DFT results

Formula	Space group	Method	3d-projected local density of states at the Fermi level per eV per scandium atom	3d-projected local density of states at the Fermi level per eV per zinc atom	2p-projected local density of states at the Fermi level per eV per carbon atom
scandium zinc carbide Sc3ZnC2	P63/mmc	r²SCAN	0.62	0.006	0.14